Computed values

Ta2Au9Ni (P4/mmm)
functional: DFT (PBEsol)
crystal density: 18.22 g/cm^3
avg. NN distance r_NN: 2.810 Å
cell length a: 4.168 Å
lattice parameter c: 11.51 Å
average Au-site bond length (12 nearest neighbors): 2.871 Å

S6Sn2Ti (No. 162)
functional: r2SCAN+rVV10
crystal density: 3.985 g/cm^3
avg. NN distance r_NN: 2.491 Å
cell length a: 6.246 Å
lattice parameter c: 5.890 Å
average Sn-site bond length (6 nearest neighbors): 2.559 Å

K2PdSe2 (No. 36)
functional: r2SCAN meta-GGA
crystal density: 4.069 g/cm^3
avg. NN distance r_NN: 2.818 Å
cell length a: 3.782 Å
unit-cell parameter b: 11.99 Å
lattice parameter c: 12.34 Å
average Se-site bond length (2 nearest neighbors): 2.499 Å

Pb5SSe2Te2 (No. 166), R-3m ordered phase, 43% dissimilar pairs
functional: r2SCAN meta-GGA
crystal density: 7.955 g/cm^3
avg. NN distance r_NN: 3.105 Å
cell length a: 4.442 Å
lattice parameter c: 108.6 Å

STe5Ti3 (No. 156)
functional: rev-vdW-DF2
crystal density: 5.922 g/cm^3
avg. NN distance r_NN: 2.691 Å
cell length a: 3.682 Å
lattice parameter c: 19.43 Å
average distance from the Ti site to its first coordination shell: 2.692 Å

Ta4GaGeC2 (P-6m2)
functional: r2SCAN meta-GGA
crystal density: 13.01 g/cm^3
avg. NN distance r_NN: 2.329 Å
cell length a: 3.192 Å
lattice parameter c: 12.88 Å
average Ta-site bond length (3 nearest neighbors): 2.191 Å

AgBr6K2Mn (No. 12), collinear AFM, moments changing sign from one (001) plane to the next
functional: r2SCAN meta-GGA
crystal density: 4.001 g/cm^3
avg. NN distance r_NN: 2.694 Å

InScYZn (No. 215)
functional: r2SCAN meta-GGA
crystal density: 5.787 g/cm^3
avg. NN distance r_NN: 3.006 Å
cell length a: 7.117 Å

phi-AgIn2 (No. 140), +1% [110] uniaxial strain
functional: r2SCAN meta-GGA
crystal density: 8.319 g/cm^3
avg. NN distance r_NN: 2.930 Å
minimum distance from In to its nearest neighbors: 2.951 Å
largest In–ligand distance in the first coordination shell: 3.705 Å

Co6FePd (No. 65)
functional: DFT (PBEsol)
crystal density: 9.626 g/cm^3
avg. NN distance r_NN: 2.451 Å
cell length a: 5.063 Å
unit-cell parameter b: 13.92 Å
lattice parameter c: 2.525 Å
average Pd-site bond length (12 nearest neighbors): 2.565 Å

ZrB12 (Fm-3m)
functional: DFT (PBEsol)
crystal density: 3.674 g/cm^3
avg. NN distance r_NN: 1.758 Å
cell length a: 7.364 Å
average Zr-site bond length (24 nearest neighbors): 2.735 Å
measured: density = 3.6 g/cm³, a = 7.408 Å (cubic)

AsAuO6Sr2 (No. 12)
functional: r2SCAN meta-GGA
crystal density: 6.810 g/cm^3
avg. NN distance r_NN: 1.990 Å
cell length a: 10.61 Å
unit-cell parameter b: 5.293 Å
lattice parameter c: 5.061 Å
∠(a, c) of the conventional cell: 111.3 °